Rb2PtSe2 in Immm, +3.6% biaxial strain in the (100) plane / HSE06 (remark: without LO-TO splitting) / ω$_{max}$(Γ) 216 cm⁻¹
Sc$_2$MgZn in P4/mmm / PBEsol (remark: without LO-TO splitting) / ω$_{max}$(Γ) 249 cm⁻¹
BaAl2Ge2O8 in P-3 / r2SCAN (remark: without LO-TO splitting) / ω$_{max}$(Γ) 1078 cm⁻¹
MgZr$_2$Ga in P4/mmm / HSE06 (remark: without LO-TO splitting) / ω$_{max}$(Γ) 303 cm⁻¹
Ir$_3$Si$_2$Al in P4/mmm / PET-OMAD-S (machine-learned potential) (remark: without LO-TO splitting) / ω$_{max}$(Γ) 421 cm⁻¹
B$_2$Al$_4$N$_5$P in P3m1 / PBEsol (remark: without LO-TO splitting) / ω$_{max}$(Γ) 1100 cm⁻¹
hcp Fe in P63/mmc / EAM (force field) (remark: without LO-TO splitting) / ω$_{max}$(Γ) 231 cm⁻¹
Ruddlesden-Popper Ba2ZrO4 in I4/mmm, -1% uniaxial strain along [100] / PBEsol (remark: without LO-TO splitting) / ω$_{max}$(Γ) 553 cm⁻¹